First-principles data

At the HSE06@PBE level, a neutral O vacancy (next to 2 Zr) in HfZrO4 (space group P-4m2) (under +2.4% of biaxial strain in the (001) plane, 24-atom cell) shows a calculated largest eigenvalue gap in the neighborhood of the Fermi level of 3.472 eV and a calculated gap between the highest occupied and lowest unoccupied levels of 1.994 eV.
At the PET-MAD-S 1.6 (machine-learned potential) level, SnPtS₂Se₂ (space group Imm2, orthorhombic) shows a Voigt–Reuss–Hill shear modulus of 26.06 GPa, an E_VRH of 65.36 GPa and a VRH Poisson's ratio of 0.254.
At the LAK level, Zr₂VN₃ (space group P3̄m1, trigonal) (remark: doubtful: it includes the strain energy of another functional's geometry) shows a ΔHf of -1.49 eV per atom.
At the GGA-PBEsol level, Ni₂GaAl₂ (space group P3m1, trigonal) shows a ΔHf of -0.58 eV per atom.
According to GGA-PBEsol, the (001) face of rutile vanadium(IV) oxide (space group P4₂/mnm, tetragonal) (7.0 Å film) has a DOS near EF (about ±0.2 eV) of 0.472 states/eV per atom, a DOS spin polarization near EF of 81.21 % and a max. atomic spin moment ms of 0.916 μB.
According to HSE, the (112̄0) face of CdHgSTe (space group R3m, rhombohedral) (6.5 Å film) has a valence band maximum below the vacuum level of 5.84 eV.
According to GGA-PBEsol, Ga substituting for Si in Zn2SiO4 (space group I-42d) (1 in 4) has a substitution energy of 5.27 eV.
According to r²SCAN, a neutral O vacancy (site 1 of 3) in BaSrRu2O6 (space group Imm2) (30-atom cell, from the pure elements) (remark: doubtful: it includes the strain energy of another functional's geometry) has a formation energy of 3.76 eV.
At the GGA-PBEsol level, the (010) face of PtCu₅ (space group Cmmm, orthorhombic) (21.5 Å film) shows a calculated energy band gap of 0.00 eV.
At the SevenNet-l3i5 (machine-learned potential) level, neutral Se on the Te site (6-fold site) in ordered Sb₂Se₁.₅Te₁.₅ (space group P1̄, triclinic) (30-atom cell, from the pure elements) shows a formation energy of -0.29 eV.
At the GGA-PBE level, the (100) face of KMnP (space group P4/nmm, tetragonal) (9.5 Å film) (remark: not the ground state) shows a surface formation energy of 0.66 J/m2.
According to GGA-PBEsol, Cs2SBr3I3 (space group R3m) has a ΔHf of -0.94 eV per atom.